{"compound": "shorted AlN thin-film capacitor (wurtzite structure, (0001) orientation) with WN(0001) electrodes terminated by nitrogen", "system": "8-cation-layer film, WN (NiAs structure) strained to the film lattice, abrupt monodomain model, polarization pointing from the first layer to the last", "method": "r²SCAN+rVV10", "remark": "not checked against measurements; an electrode reconstructed", "local cation–anion polar displacement normal to the interface at cation plane 1 [angstrom]": 0.44, "local cation–anion polar displacement normal to the interface at cation plane 2 [angstrom]": 0.56, "local cation–anion polar displacement normal to the interface at cation plane 3 [angstrom]": 0.59, "local cation–anion polar displacement normal to the interface at cation plane 4 [angstrom]": 0.59, "local cation–anion polar displacement normal to the interface at cation plane 5 [angstrom]": 0.59, "local cation–anion polar displacement normal to the interface at cation plane 6 [angstrom]": 0.59}
{"compound": "3-hexyne adsorbed on amorphous Si2N2O with 1.7 NH2, 3.4 OH and 3.4 NH per nm²", "system": "molecular adsorption, coverage 0.85 nm⁻²", "method": "r²SCAN+rVV10", "remark": "not checked against measurements; one small patch, and a learned potential made the glass; the surface is metastable, as it has a lower form", "adsorption energy (negative if bound) [eV]": -0.75}